{"compound": "ordered RbNaSe0.5S0.5", "space_group": "P4mm", "method": "r2SCAN+rVV10", "stiffness coefficient c11 [GPa]": 45.7, "stiffness coefficient c12 [GPa]": 8.2, "stiffness coefficient c13 [GPa]": 18.7, "stiffness coefficient c33 [GPa]": 37.3, "stiffness coefficient c44 [GPa]": 9.9, "stiffness coefficient c66 [GPa]": 16.6}
{"compound": "Y2ZnIn", "space_group": "Fm-3m", "method": "r2SCAN meta-GGA", "average net Bader charge per Y atom [e]": 1.45, "average net Bader charge per Zn atom [e]": -1.16, "average net Bader charge per In atom [e]": -1.74}
{"compound": "ZnCrO4", "space_group": "C2/m", "method": "r2SCAN meta-GGA", "hole effective mass mh* at 2° to the [10−1] axis [m0]": 3.2, "hole effective mass along the b axis [m0]": 3.6, "hole effective mass mh* at 25° to the [101] axis [m0]": 8.3}
{"compound": "TaNbCrFe", "space_group": "F-43m", "method": "r2SCAN meta-GGA", "average net Bader charge per Ta atom [e]": 0.54, "average net Bader charge per Nb atom [e]": 0.69, "average net Bader charge per Cr atom [e]": -0.34, "average net Bader charge per Fe atom [e]": -0.89}